Q: What does PW6B95-D3(BJ)//ωB97X-D3(BJ) give for the gas-phase silylation reaction CoCl2 + SiH2Cl2 → Co(SiHCl2)Cl + HCl (remark: not checked against measurements; a ground state's spin is unsure; an atom bridges the metal and another atom in the product)?
A: The ΔH_r(T = 298 K) is 131.5 kJ mol⁻¹.

Q: What does CCSD(T)//ωB97X-D3(BJ) give for the gas-phase protolysis GeCl2(NH2)2 + NH3 → GeCl(NH2)3 + HCl?
A: The ΔH_r(T = 298 K) is 51.6 kJ mol⁻¹.

Task: estimate the r2SCAN-D4//ωB97X-D3(BJ) result for the gas-phase oxidative addition of H2O to Pt(CH2CHCH2)2 to form PtH(CH2CHCH2)2(OH) (remark: the same calculation in ωB97M-V missed its lab check on transition metals' reaction enthalpies; the path may end in a higher isomer of the product).
Answer: ΔH_r(T = 298 K) 96.2 kJ mol⁻¹

Task: estimate the r2SCAN-D4//ωB97X-D3(BJ) result for the gas-phase abstraction reaction of F atoms with SiH3N(CH3)2 to give SiH2N(CH3)2 and HF.
Answer: ΔH_r(T = 298 K) -202.6 kJ mol⁻¹